AM05 run on AlB3As4 [R3m], +2% uniaxial strain along [1-100] (remark: doubtful: the gap is so narrow that the bands may be crossed or inverted) finished: theoretical lowest direct band-gap energy E_dir = 0.821 eV
rVV10 run on C4H9NO4Se [No. 7], under 1 GPa pressure finished: theoretical lowest direct band-gap energy E_dir = 3.570 eV
HSE06 run on Ta3V3N10 [Amm2], +0.5% biaxial strain in the (001) plane finished: theoretical lowest direct band-gap energy E_dir = 1.413 eV
GGA-PBEsol run on Cs2PbO2 [P-1] finished: theoretical lowest direct band-gap energy E_dir = 1.807 eV